{"compound": "amorphous HfO₂ surface with an OH density of 6.7 nm⁻²", "system": "reaction O-H* + HfCp(NMe2)3 → O-Hf(C5H5)(NMe2)2* + HNMe2 (HfCp(NMe2)3 = (cyclopentadienyl)tris(dimethylamido)hafnium) at a full inhibitor layer of benzenethiol (bound by PhSH + OH* → C6H5S* + H2O; 4.2 per nm²), 1.19 nm² surface unit cell", "method": "r2SCAN+rVV10", "remark": "not checked against measurements; a surface atom is drawn up, over an unknown barrier; one patch of a glass that a learned potential made; the separated products may be too high", "overall energy change of reaction from isolated reactants to isolated products [eV]": 0.58}
{"compound": "surface reaction CH₃CH(a) → CH₃C(a) + H(a) on the Si termination of hexagonal MoSi₂(101̄1)", "method": "optB88-vdW//rev-vdW-DF2", "remark": "the same calculation in rev-vdW-DF2 missed its lab check", "activation energy from the adsorbed reactant [eV]": 0.86}